PdInSb (Fmmm) | MACE-MPA-0 (machine-learned potential) | shear modulus (Hill average) 19.75 GPa | Young's modulus (Hill average) 54.70 GPa | Poisson's ratio (Hill average) 0.384 | longitudinal speed of sound in a polycrystal 3.473 km/s | transverse speed of sound in a polycrystal 1.505 km/s | elastic Debye temperature 181.3 K
YSc2InN (P4/mmm) | PET-MAD-S 1.6 (machine-learned potential) | shear modulus (Hill average) 66.43 GPa | Young's modulus (Hill average) 158.5 GPa | elastic constant C11 165.5 GPa | elastic constant C12 57.19 GPa | elastic constant C13 42.12 GPa | elastic constant C33 161.9 GPa
BaAgI5Br (P1, #1) | HSE06 | shear modulus (Hill average) 2.91 GPa | Young's modulus (Hill average) 7.62 GPa | Poisson's ratio (Hill average) 0.308 | longitudinal speed of sound in a polycrystal 1.599 km/s | transverse speed of sound in a polycrystal 0.842 km/s | elastic Debye temperature 76.85 K
MoTa3Nb2C3 (P3m1) | PBEsol | shear modulus (Hill average) 130.7 GPa | Young's modulus (Hill average) 335.8 GPa | elastic constant C11 477.0 GPa | elastic constant C12 156.3 GPa | elastic constant C13 147.2 GPa | elastic constant C33 486.9 GPa
BaSrSi (F-43m) | PET-MAD-S 1.6+D3(BJ) (machine-learned potential) | shear modulus (Hill average) 14.27 GPa | Young's modulus (Hill average) 36.77 GPa | elastic constant C11 62.27 GPa | elastic constant C12 12.32 GPa | elastic constant C44 9.63 GPa | Poisson's ratio (Hill average) 0.288
TiMoPtNi (Pmmm, #47) | PET-OMat-S (machine-learned potential) | shear modulus (Hill average) 84.99 GPa | Young's modulus (Hill average) 222.8 GPa | Poisson's ratio (Hill average) 0.311 | longitudinal speed of sound in a polycrystal 5.178 km/s | transverse speed of sound in a polycrystal 2.712 km/s | elastic Debye temperature 372.2 K
Ca3Cd2P4 (C2/m) | PBEsol | shear modulus (Hill average) 33.26 GPa | Young's modulus (Hill average) 83.70 GPa | Poisson's ratio (Hill average) 0.258 | longitudinal speed of sound in a polycrystal 5.035 km/s | transverse speed of sound in a polycrystal 2.875 km/s | elastic Debye temperature 342.1 K
ScAuO (P4/nmm, #129) | PBEsol | shear modulus (Hill average) 34.19 GPa | Young's modulus (Hill average) 92.78 GPa | elastic constant C11 153.1 GPa | elastic constant C12 106.2 GPa | elastic constant C13 81.96 GPa | elastic constant C33 134.2 GPa
V3Pd6ZnCd2 (Cmmm, #65) | SevenNet-0 (machine-learned potential) (remark: doubtful: it relaxed to a cell whose proportions differ from the given one's by over 8%) | shear modulus (Hill average) 45.81 GPa | Young's modulus (Hill average) 126.2 GPa | highest zone-centre vibration of the computed cell 246.0 cm⁻¹ | energy of mixing from VPd2Zn and VPd2Cd in the P4/mmm structure 4.255 meV/atom | Poisson's ratio (Hill average) 0.377 | longitudinal speed of sound in a polycrystal 4.917 km/s
WTi5C4Si2 (P3m1, #156) | SevenNet-l3i5 (machine-learned potential) | shear modulus (Hill average) 97.29 GPa | Young's modulus (Hill average) 252.2 GPa | elastic constant C11 322.7 GPa | elastic constant C12 131.2 GPa | elastic constant C13 154.9 GPa | elastic constant C33 329.4 GPa
YCu3Si2 (Cmmm, #65) | PET-MAD-S 1.6 (machine-learned potential) | shear modulus (Hill average) 63.97 GPa | Young's modulus (Hill average) 164.0 GPa | Poisson's ratio (Hill average) 0.282 | longitudinal speed of sound in a polycrystal 5.750 km/s | transverse speed of sound in a polycrystal 3.168 km/s | elastic Debye temperature 430.3 K
Mg3SeTe2 (I-4m2) | PBEsol | shear modulus (Hill average) 12.49 GPa | Young's modulus (Hill average) 33.92 GPa | elastic constant C11 61.05 GPa | elastic constant C12 24.86 GPa | elastic constant C13 34.90 GPa
SnZrCl6 (R-3, #148) | SOGGA | shear modulus (Hill average) 10.00 GPa | Young's modulus (Hill average) 24.66 GPa | elastic constant C11 27.05 GPa | elastic constant C12 4.72 GPa | elastic constant C13 11.76 GPa
LaTi2AlC (P4/mmm, #123) | PET-OMat-S (machine-learned potential) | shear modulus (Hill average) 49.68 GPa | Young's modulus (Hill average) 127.1 GPa | elastic constant C11 191.7 GPa | elastic constant C12 90.67 GPa | elastic constant C13 27.07 GPa | elastic constant C33 195.9 GPa
In2Ga3N2As3 (Imm2, #44) | MACE-MPA-0 (machine-learned potential) (remark: doubtful: it relaxed to a cell whose proportions differ from the given one's by over 8%) | shear modulus (Hill average) 25.36 GPa | Young's modulus (Hill average) 68.26 GPa | Poisson's ratio (Hill average) 0.346 | Vickers hardness (empirical estimate) 3.829 GPa | longitudinal speed of sound in a polycrystal 4.326 km/s | transverse speed of sound in a polycrystal 2.100 km/s
V2CSn MAX phase | SevenNet-l3i5 (machine-learned potential) | shear modulus (Hill average) 47.35 GPa | Young's modulus (Hill average) 129.1 GPa | elastic constant C11 231.0 GPa | elastic constant C12 130.3 GPa | elastic constant C13 121.5 GPa | elastic constant C33 204.8 GPa
HgBeZn2S4 (R3m, #160) | PET-OMat-S (machine-learned potential) | shear modulus (Hill average) 28.57 GPa | Young's modulus (Hill average) 74.91 GPa | elastic constant C11 100.5 GPa | elastic constant C12 42.63 GPa | elastic constant C13 43.01 GPa | elastic constant C33 142.9 GPa
Mg2PH (R-3m, #166) | PET-MAD-S 1.6+D3(BJ) (machine-learned potential) | shear modulus (Hill average) 24.49 GPa | Young's modulus (Hill average) 63.00 GPa | elastic constant C11 96.26 GPa | elastic constant C12 19.43 GPa | elastic constant C13 25.69 GPa | elastic constant C33 109.2 GPa
CdPbTeO6 (P312, #149) | MACE-MPA-0 (machine-learned potential) | shear modulus (Hill average) 39.04 GPa | Young's modulus (Hill average) 103.8 GPa | elastic constant C11 204.9 GPa | elastic constant C12 116.0 GPa | elastic constant C13 55.51 GPa | elastic constant C33 115.5 GPa
Zr3Pt4Sb4 (I-42m, #121) | PET-OMAD-S (machine-learned potential) | shear modulus (Hill average) 44.35 GPa | Young's modulus (Hill average) 117.6 GPa | elastic constant C11 159.8 GPa | elastic constant C12 90.12 GPa | elastic constant C13 89.39 GPa | elastic constant C33 153.7 GPa
ZrMoGe2Si2 (C2/m, #12) | PET-OMAD-S (machine-learned potential) | shear modulus (Hill average) 91.74 GPa | Young's modulus (Hill average) 225.5 GPa | Poisson's ratio (Hill average) 0.229 | longitudinal speed of sound in a polycrystal 6.149 km/s | transverse speed of sound in a polycrystal 3.646 km/s | elastic Debye temperature 481.3 K
ScMo2Si2 (P4/mbm, #127) | PET-MAD-S 1.6 (machine-learned potential) | shear modulus (Hill average) 101.8 GPa | Young's modulus (Hill average) 255.6 GPa | elastic constant C11 306.4 GPa | elastic constant C12 104.4 GPa | elastic constant C13 105.4 GPa | elastic constant C33 327.5 GPa
In6N4PAs (P3m1, #156) | PET-OMAD-S (machine-learned potential) | shear modulus (Hill average) 31.85 GPa | Young's modulus (Hill average) 85.71 GPa | elastic constant C11 130.0 GPa | elastic constant C12 73.61 GPa | elastic constant C13 65.89 GPa | elastic constant C33 165.8 GPa
SrGa2S2Se2 (Cccm, #66) | PET-MAD-S 1.6+D3(BJ) (machine-learned potential) | shear modulus (Hill average) 23.98 GPa | Young's modulus (Hill average) 59.80 GPa | Poisson's ratio (Hill average) 0.247 | longitudinal speed of sound in a polycrystal 4.080 km/s | transverse speed of sound in a polycrystal 2.366 km/s | elastic Debye temperature 267.8 K